crystal & symmetry & case & theory & remark & shortest Co–As bond length, q = 0 [Å] & Co off-site displacement, q = 0 [Å] \\
\hline
ordered In0.75Al0.25As & P-43m & Co-on-Al substitution (Co_Al), chemically ordered alloy & r2SCAN+rVV10 & this charge state isn't settled & 2.37 & 0.01 \\